Simulation summary

Compound	System	Method	Remark	on-site magnetic moment of Fe in the -1 charge state, integrated over the PAW sphere [μB]
t-O$_2$Zr	Fe interstitial	DFT-r2SCAN	a lower state may be missing	1.87